Calculated properties

PBE0-D3(BJ) predicts that the gas-phase reaction GeMe3(NHtBu) → GeMe3(NH2) + Me2C=CH2 (remark: not checked against measurements) has a one-step activation enthalpy at 298 K of 265.7 kJ mol⁻¹ and a ΔS‡ (298 K, 1 bar), one step of 1 J/(mol K).